First-principles data

With r²SCAN, we obtain for the recoil ejection of F from the surface of hydroxylated α-cristobalite SiO2(101) (4.9 OH/nm², as single silanols) with 0.6 HF/nm² added (kick along the outward normal to the F atom, which has 1 F-Si bond to the surface and lies 1.62 Å below the highest atom, 1.63 nm² cell at 0 K) a d(F–Si) for the bond to the surface before the kick of 1.60 Å, an initial Bader charge of the F recoil atom of -0.85 e and an average Bader charge on the bonded Si neighbours prior to recoil of 3.25 e.